First-principles data

HSE06 predicts that LaYTl2TeS3 (space group Pm) (remark: doubtful: it includes the strain energy of another functional's geometry) has a mixing energy relative to LaYTl2S4 and LaYTl2Te4 in the P2/m structure of 20.20 meV per atom.